Computed values

An isolated sheet of orthorhombic TaMoS<sub>2</sub>Se<sub>2</sub> (space group Pmc2<sub>1</sub>) (2L) was studied in optB88-vdW (remark: doubtful), where its work function equals 5.9 eV.
Within hybrid DFT (HSE06), the (100) surface of BaSrZnP2 (space group Cmc21) (6.4 Å film) is found to have an ionisation energy of 3.9 eV.